At the r²SCAN level, the (110) surface of Sc3Ir5Si2 in P4/mbm shows a surface energy of 2.0 J/m².

At the r2SCAN+U level, the (0 1 0) facet of magnesium manganese molybdenum oxide (MgMn2Mo3O12) in P2/c, No. 13 shows a surface energy of 0.5 J/m².

According to r2SCAN, against HSE06's band edges, Co on Hf's site in MgHfN2 in I41/amd has a defect's acceptor level, above the valence-band top of 0.56 eV and a defect's deepest level, from the nearer band edge of 0.56 eV.

According to r2SCAN+rVV10, Ba4DyO(BO3)3 in Cm, No. 8 has an energy of formation of -3.1 eV per atom.

According to r²SCAN, the (1 0 1) facet of WCr2 intermetallic in I4/mmm, No. 139 (no spin) has a work function of 4.2 eV.

At the the study of doping limits (r2SCAN, against HSE06's band edges) level, ordered Mg0.25Zn0.75Se in I-42m, No. 121 shows a n-type doping limit below the conduction-band bottom of -0.12 eV, a p-type doping limit above the valence-band top of -0.19 eV and a higher doping limit of -0.12 eV.

At the HSE level, lutetium tungsten oxide (LuWO4) in P2/c, No. 13 shows a theoretical band gap of 1.6 eV.

According to HSE, rubidium gallium selenide (RbGaSe2) in C2/c, No. 15 has a theoretical band gap of 3.4 eV.

According to r²SCAN, the (1 1 1) facet of niobium boride (Nb5B6) in Cmmm, No. 65 has a surface energy of 3.0 J/m².

At the r²SCAN level, the (10-10) facet of TbMgGa intermetallic in P-62m, No. 189 (remark: on the TbMgGa side of (10−10), with the saddle 0.23 eV below the gas) shows a barrier to splitting gaseous H2 in r2SCAN of 0 eV.

According to r2SCAN+rVV10, cerium monosilicide (CeSi) in Pnma, No. 62 has a density of 5.79 g/cm³, an energy above competing phases of -20 meV/atom, a cohesive energy of 5.31 eV/atom and a states at Fermi level of 1.09 per eV per atom. Measurements on CeSi (Pnma) find a density of 5.67 g/cm³ (X-ray density).

At the r2SCANh level, magnesium tin niobium oxide (MgSn7Nb8O28) in C2, No. 5 shows a theoretical band gap with spin-orbit coupling of 2.95 eV, a density of 5.42 g/cm³ and an energy above competing phases of 127 meV/atom.

According to the study of adsorption in HSE06 (starting from r2SCAN's structures), the (01-15) facet of strontium tin selenide (SrSn3Se4) in R-3m, No. 166 (slab: large) has an adsorption energy of CO by HSE06 of -0.26 eV.

According to r²SCAN, the boron interstitial in Ni3Cu intermetallic in I4/mmm, No. 139 has a binding energy of one added B atom of -0.26 eV, a volume that one added B atom takes up of 8.4 Å³ and a change of the cell's net moment with one B atom added of -1.81 μB.

At the r²SCAN level, Gd4O4Se3 in Amm2, No. 38 shows a density of 7.52 g/cm³, an energy above competing phases of -8 meV/atom and a cohesive energy of 6.23 eV/atom. As measured, Gd4O4Se3 (phase not stated) has a density of 7.35 g/cm³ (directly measured density).

According to r2SCAN+U, Bi7Cu16SeO32 in C2, No. 5 has a density of 7.89 g/cm³, an energy above competing phases of 74 meV/atom and a states at Fermi level of 0.09 per eV per atom.